According to GGA-PBEsol, the band of the O-H stretch of hydrogen-bonded OH bonded to Hf and Si (one mode per cell) at the reacting site after the step Ge-O-H* + HfCl4 → Ge-O-HfCl3* + HCl (earlier: GeCl4 binds at O-H and loses Cl as HCl, then H2O replaces the grafted group's Cl with OH, releasing HCl (three times)) on (101) surface of α-cristobalite SiO2 with 4.9 Q³ silanols/nm² (cell covering 1.6 square nanometres) (remark: such values missed their lab check in r2SCAN+rVV10; the product may have lower forms) has a harmonic wavenumber of 3016 cm-1.